Calculations on rhombohedral CuLi [R-3m, rhombohedral] with phonons alone in r2SCAN, at 300 K yield an electronic mean free path ℓ at T = 300 K calculated with r²SCAN of 10.4 nm.